Simulation summary

With LAK on r²SCAN geometries, we obtain for an O atom (neighbours Ga at 1.87 Å (which has 3 O), Ga at 1.91 Å (4 O), In at 2.29 Å (6 O), In at 2.46 Å (6 O); 2.96 Å from the defect) at an O vacancy (charge +1; the missing O was bonded to 2 Ga and 2 Zn; nearest metals Zn at 1.8 Å, Ga at 2.1 Å, Ga at 2.4 Å, Zn at 2.6 Å and Ga at 3.1 Å) in a-InGaZnO$_4$ at a low density of 5.53 g/cm³ (remark: not checked against measurements; a learned potential made the glass; this form is never the stable one in HSE06) an isotropic ¹⁷O hyperfine coupling of -29.6 MHz, a principal ¹⁷O hyperfine value (smallest in size) of -20.3 MHz, a principal ¹⁷O hyperfine value (middle in size) of -20.6 MHz and a principal ¹⁷O hyperfine value (largest in size) of -47.9 MHz. With HSE06 on r²SCAN geometries, we obtain for an O atom (neighbours Zn at 1.95 Å (which has 4 O), In at 2.14 Å (5 O), In at 2.17 Å (5 O), In at 2.33 Å (6 O); 2.84 Å from the defect) at an O vacancy (charge +1; the missing O was bonded to 3 In and 1 Zn; nearest metals In at 2.1 Å, In at 2.3 Å, Zn at 2.6 Å, In at 2.7 Å and Zn at 2.9 Å) in amorphous In-Ga-Zn-O (In:Ga:Zn = 3:1:1) (remark: not checked against measurements; a learned potential made the glass; it may ionize in a larger cell; this form is never the stable one in HSE06) an isotropic ¹⁷O hyperfine coupling of -126 MHz, a principal ¹⁷O hyperfine value (smallest in size) of -117 MHz, a principal ¹⁷O hyperfine value (middle in size) of -118 MHz and a principal ¹⁷O hyperfine value (largest in size) of -144 MHz.